Q: What does SevenNet-l3i5 (machine-learned potential) give for F5 Pd1 Rb2 in P4/mmm (-1.2% biaxial strain in the (100) plane)?
A: The energy relative to the unstrained structure is 1.082 meV per atom and the average in-plane stress (σ$_{xx}$ + σ$_{yy}$)/2 (tensile > 0) is -0.714 GPa.

Task: estimate the PET-OMat-S+D3(BJ) (machine-learned potential) result for orthorhombic SiS2 in Ibam (-0.5% uniaxial strain along [100]).
Answer: energy relative to the unstrained structure 0.055 meV per atom and uniaxial stress σ (positive in tension) -0.149 GPa

Q: What does DFT-LDA give for NaAlSe2 in C2/c (-1.6% biaxial strain in the (001) plane) (remark: doubtful: it relaxed to a cell whose proportions differ from the given one's by over 8%)?
A: The energy relative to the unstrained structure is 1.651 meV per atom and the average in-plane stress (σ$_{xx}$ + σ$_{yy}$)/2 (tensile > 0) is -0.742 GPa.

Task: estimate the rVV10 result for Hf1 Pt1 S4 in P$\bar{3}$m1 (+2% biaxial strain in the (0001) plane, other dimensions held).
Answer: energy relative to the unstrained structure 9.774 meV per atom and average in-plane stress (σ$_{xx}$ + σ$_{yy}$)/2 (tensile > 0) 3.642 GPa

Q: What does GFN1-xTB (tight binding) give for Ge1 Si2 in I4$_{1}$/amd (+2.4% biaxial strain in the (001) plane, other dimensions held)?
A: The energy relative to the unstrained structure is 13.18 meV per atom and the average in-plane stress (σ$_{xx}$ + σ$_{yy}$)/2 (tensile > 0) is 3.572 GPa.

Q: What does hybrid DFT (HSE06) give for Ga1 Ge1 Mn1 in P4/nmm (-2.4% uniaxial strain along [100], other dimensions held) (remark: doubtful)?
A: The energy relative to the unstrained structure is 3.840 meV per atom and the uniaxial stress σ (positive in tension) is -2.941 GPa.

Q: What does GFN1-xTB (tight binding) give for Cd1 Pd7 in Fm$\bar{3}$m (+2.4% uniaxial strain along [110])?
A: The energy relative to the unstrained structure is 1.109 meV per atom and the uniaxial stress σ (positive in tension) is 1.022 GPa.

Q: What does hybrid DFT (HSE06) give for CdPtSn2O6 in Cmmm (-1.5% uniaxial strain along [001])?
A: The energy relative to the unstrained structure is 2.361 meV per atom and the uniaxial stress σ (positive in tension) is -4.020 GPa.

Q: What does SevenNet-l3i5 (machine-learned potential) give for AlGa2PAs2 in I-4m2 (+1% uniaxial strain along [100])?
A: The energy relative to the unstrained structure is 0.634 meV per atom and the uniaxial stress σ (positive in tension) is 0.903 GPa.

Task: estimate the PET-OMat-S (machine-learned potential) result for C4 Mo2 Si1 Zr1 in P3m1 (+1% biaxial strain in the (10-10) plane, other dimensions held).
Answer: energy relative to the unstrained structure 3.136 meV per atom and average in-plane stress (σ$_{xx}$ + σ$_{yy}$)/2 (tensile > 0) 3.790 GPa

Q: What does DFT (PBEsol) give for Ca1 O3 in Aea2 (+0.5% biaxial strain in the (001) plane)?
A: The energy relative to the unstrained structure is 0.223 meV per atom and the average in-plane stress (σ$_{xx}$ + σ$_{yy}$)/2 (tensile > 0) is 0.607 GPa.

Task: estimate the MACE-MPA-0 (machine-learned potential) result for Co1 Fe1 Ni2 in P4/mmm (+2% biaxial strain in the (001) plane).
Answer: energy relative to the unstrained structure 7.598 meV per atom and average in-plane stress (σ$_{xx}$ + σ$_{yy}$)/2 (tensile > 0) 5.116 GPa

Task: estimate the DFT-LDA result for wurtz-stannite MgCu$_{2}$SiSe$_{4}$ (-1.2% uniaxial strain along [010]).
Answer: energy relative to the unstrained structure 0.733 meV per atom and uniaxial stress σ (positive in tension) -0.843 GPa

Q: What does DFT (r2SCAN) give for Al2 As2 Ga1 P1 in P3m1 (+2.4% biaxial strain in the (0001) plane, other dimensions held)?
A: The energy relative to the unstrained structure is 14.91 meV per atom and the average in-plane stress (σ$_{xx}$ + σ$_{yy}$)/2 (tensile > 0) is 4.337 GPa.

Task: estimate the DFT (r2SCAN) result for As2 Ga2 In5 P5 in R3m (-0.75% biaxial strain in the (0001) plane).
Answer: energy relative to the unstrained structure 1.290 meV per atom and average in-plane stress (σ$_{xx}$ + σ$_{yy}$)/2 (tensile > 0) -1.120 GPa

Q: What does r2SCAN+D3(BJ)-ATM+SOC give for ZnTeO4 in P2/c (+3.6% biaxial strain in the (010) plane, other dimensions held)?
A: The energy relative to the unstrained structure is 31.31 meV per atom and the average in-plane stress (σ$_{xx}$ + σ$_{yy}$)/2 (tensile > 0) is 11.48 GPa.

Task: estimate the GFN1-xTB (tight binding) result for Al2 As1 Ga1 P2 in I$\bar{4}$m2 (+4.5% uniaxial strain along [110], other dimensions held).
Answer: energy relative to the unstrained structure 12.98 meV per atom and uniaxial stress σ (positive in tension) 4.129 GPa

Q: What does rigid-ion Morse (force field) give for wurtzite ZnO (+2.4% biaxial strain in the (10-10) plane, other dimensions held)?
A: The energy relative to the unstrained structure is 12.47 meV per atom and the average in-plane stress (σ$_{xx}$ + σ$_{yy}$)/2 (tensile > 0) is 6.779 GPa.

Task: estimate the DFT (PBEsol) result for anatase TiO2 in I41/amd (-0.8% uniaxial strain along [001]).
Answer: energy relative to the unstrained structure 0.245 meV per atom and uniaxial stress σ (positive in tension) -0.872 GPa

Task: estimate the PET-MAD-S 1.6+D3(BJ) (machine-learned potential) result for In5AlAs6 in P3m1 (-2.25% uniaxial strain along [1-100]).
Answer: energy relative to the unstrained structure 3.087 meV per atom and uniaxial stress σ (positive in tension) -1.652 GPa

Q: What does PET-MAD-S 1.6 (machine-learned potential) give for Mg5 O6 Zn1 in P4/mmm (+1% biaxial strain in the (001) plane)?
A: The energy relative to the unstrained structure is 1.893 meV per atom and the average in-plane stress (σ$_{xx}$ + σ$_{yy}$)/2 (tensile > 0) is 3.156 GPa.

Task: estimate the DFT (PBEsol) result for Bi2 Cd1 Si1 in I$\bar{4}$2d (-1% uniaxial strain along [100]).
Answer: energy relative to the unstrained structure 0.317 meV per atom and uniaxial stress σ (positive in tension) -0.304 GPa

Task: estimate the DFT (PBEsol) result for In3Ga5P2As6 in R3m (+1.6% biaxial strain in the (0001) plane, other dimensions held).
Answer: energy relative to the unstrained structure 5.737 meV per atom and average in-plane stress (σ$_{xx}$ + σ$_{yy}$)/2 (tensile > 0) 2.306 GPa

Task: estimate the SevenNet-l3i5 (machine-learned potential) result for SrMgC2O6 in R-3 (-1% biaxial strain in the (0001) plane).
Answer: energy relative to the unstrained structure 1.350 meV per atom and average in-plane stress (σ$_{xx}$ + σ$_{yy}$)/2 (tensile > 0) -1.823 GPa

Q: What does DFT (PBEsol) give for Cd5 S3 Se2 in I$\bar{4}$m2 (-1% uniaxial strain along [001])?
A: The energy relative to the unstrained structure is 0.208 meV per atom and the uniaxial stress σ (positive in tension) is -0.253 GPa.

Q: What does vdW-DF2 give for Cd1 Se2 Zn1 in R3m (-2% biaxial strain in the (0001) plane)?
A: The energy relative to the unstrained structure is 6.248 meV per atom and the average in-plane stress (σ$_{xx}$ + σ$_{yy}$)/2 (tensile > 0) is -1.803 GPa.

Task: estimate the PBEsol+D3 result for S2 Sb2 Te1 in R$\bar{3}$m (-1.5% biaxial strain in the (0001) plane).
Answer: energy relative to the unstrained structure 3.453 meV per atom and average in-plane stress (σ$_{xx}$ + σ$_{yy}$)/2 (tensile > 0) -1.464 GPa

Q: What does DFT (r2SCAN) give for ecandrewsite (ZnTiO$_{3}$) (-1.2% biaxial strain in the (0001) plane)?
A: The energy relative to the unstrained structure is 4.015 meV per atom and the average in-plane stress (σ$_{xx}$ + σ$_{yy}$)/2 (tensile > 0) is -5.249 GPa.

Task: estimate the PET-MAD-S 1.6 (machine-learned potential) result for Hf2Si in I4/mcm (-1% uniaxial strain along [110]).
Answer: energy relative to the unstrained structure 1.308 meV per atom and uniaxial stress σ (positive in tension) -2.183 GPa

Task: estimate the MACE-MPA-0 (machine-learned potential) result for Cu1 Lu1 O2 in R$\bar{3}$m (-1% biaxial strain in the (10-10) plane).
Answer: energy relative to the unstrained structure 2.463 meV per atom and average in-plane stress (σ$_{xx}$ + σ$_{yy}$)/2 (tensile > 0) -2.736 GPa

Task: estimate the DFT (r2SCAN) result for rock-salt InAs (-3% uniaxial strain along [110]) (remark: doubtful).
Answer: energy relative to the unstrained structure 6.109 meV per atom

Q: What does hybrid DFT (HSE06) give for diamond cubic Sn (+1% biaxial strain in the (110) plane)?
A: The energy relative to the unstrained structure is 2.026 meV per atom and the average in-plane stress (σ$_{xx}$ + σ$_{yy}$)/2 (tensile > 0) is 0.917 GPa.